Simulation summary

Formula & Space group & Case & Method & Remark & Result & observed \\
\hline
Au9CuIn2 & P4/mmm & - & LDA & - & density of states within about 0.4 eV of the Fermi level 0.320 states/eV per atom & - \\
Sr3CoRh2Ir3Ge6 & F222 & - & PBEsol & - & density of states within about 0.4 eV of the Fermi level 0.371 states/eV per atom; energy of mixing from SrRhIrGe2 and SrCoIrGe2 in the I-4m2 structure -1.123 meV/atom & - \\
Pt2 S1 Se3 & Cm, monoclinic & two-dimensional structure, 2-layer slab & LDA & doubtful & ionization potential 5.60 eV & - \\
h-ferrosoferric oxide & Cmcm, orthorhombic & Ir_{Fe} center (site 1 of 2), 1/18 substitution & PBEsol & not the ground state; doubtful: the cells may differ in a second way, such as a distortion that only some of them made, so their differences needn't come from the stated change & density of states within about 0.4 eV of the Fermi level 0.820 states/eV per atom; spin polarisation near the Fermi level -60.22 %; net spin moment of the cell 66.71 μB; largest spin moment on one atom 3.642 μB & - \\
calcium titanium trioxide (CaTiO3) & R-3, rhombohedral & (10-11)-oriented surface, 13.1 Å slab & PBEsol & - & calculated smallest direct gap 3.714 eV & bulk CaTiO3 (orthorhombic perovskite, Pnma): smallest direct gap 3.5 eV (Gamma-Gamma, approximate) \\
Br3 In1 K1 & R3, rhombohedral & - & HSE06 & - & volume 37.6 Å³ per atom & - \\
Bi2 Ca2 O8 P1 Sb1 & Cm, monoclinic & - & mBJ & doubtful & mean electron effective mass 1.51 electron masses & - \\
V2Co2Zn & P4/mbm & (101) surface, 9.9 Å film & PBEsol & - & calculated band gap 0.00 eV & - \\
Al2 Si1 Te1 (110) & I-42d, tetragonal & 10.5 Å slab & HISS & - & calculated band gap 1.22 eV & - \\
Co1 Mn1 Si2 & C2/m, monoclinic & - & MACE-MPA-0 (machine-learned potential) & - & bulk modulus 257 GPa & - \\
Cl5 Cs2 Nb1 Se1 (100) & I4mm, tetragonal & 7.3 Å slab & GAM & - & surface energy 0.10 J/m² & - \\
6H-PbI2 & P3m1 & sheet, 3 layers & PBE0@PBE & - & ionization potential 7.09 eV & - \\
Al1 Hf1 Pd14 & P4/mmm, tetragonal & neutral V_{Pd} center (site 5 of 5), 32-site supercell & LDA & - & density of states within about 0.4 eV of the Fermi level 0.965 states/eV per atom & - \\
TaPt & Pmma & (001) surface, 9.9 Å film & r2SCAN & - & surface energy 2.46 J/m² & - \\
C2 Ge1 Si4 & Cm, monoclinic & As_{Si} center (site 5 of 8), 1/24 substitution & AM05 & doubtful: it includes the strain energy of another functional's geometry & substitution energy 0.20 eV & - \\
CdZn2O3 & P21 & neutral Zn vacancy (site 1 of 2), 24-atom cell & r2SCAN & - & mean outward shift of the defect site's first shell of neighbours 0.178 Å; largest shift of a host atom 0.208 Å & - \\
BaPdP & P213 & - & r2SCAN & - & density of states within about 0.4 eV of the Fermi level 0.411 states/eV per atom & - \\
Mg1 Sc4 Zr1 (110) & P4/mmm, tetragonal & 11.3 Å slab & r2SCAN & - & density of states within about 0.2 eV of the Fermi level 1.577 states/eV per atom & - \\
gamma′-TaCo3 & - & Ca_{Ta} center, 1/8 substitution & r2SCAN & - & substitution energy 3.82 eV & - \\
Fe2CoGe & F-43m & Cu substituting for Fe (next to 4 Fe and 4 Ge), 25% Cu & SCAN & - & density of states within about 0.4 eV of the Fermi level 0.448 states/eV per atom; spin polarisation near the Fermi level -24.73 %; net spin moment of the cell 10.88 μB; largest spin moment on one atom 2.933 μB & - \\
Pd1 Pt1 (11-20) & P-6m2, hexagonal & 6.8 Å slab & LDA & doubtful & density of states within about 0.2 eV of the Fermi level 1.963 states/eV per atom & - \\
zinc-blende ZnS & F-43m, cubic & Ta_{Zn} center, 1/27 substitution & r²SCAN+D3(BJ)-ATM & doubtful: the moment doesn't fit the electron count, so bands are partly filled on this k-mesh & net spin moment of the cell 2.75 μB; largest spin moment on one atom 1.300 μB & - \\
Ge1 Pd1 S3 & - & In_{Pd} center in a sheet, 1/4 substitution & LDA & doubtful & calculated widest gap near the Fermi level 0.532 eV & - \\
tantalum triselenide (TaSe3) & P2_1/m, monoclinic & Y_{Ta} center (site 2 of 2), 1/8 substitution & vdW-DF-C09 & doubtful: it includes the strain energy of another functional's geometry & substitution energy -1.30 eV & - \\